Crystal & Space group & System & Theory & Remark & Mass enhancement factor \\
\hline
TiTa2VN4 & P3m1 & - & PBEsol+DMFT & doubtful: differences from other cells or methods may come from unequal k-meshes, smearings or other settings & 1.161 \\
Ni2Ca2O5 & P4/mmm & (110) in-plane biaxial strain of +2.4% & PBEsol+DMFT & doubtful: differences from other cells or methods may come from unequal k-meshes, smearings or other settings & 3.047 \\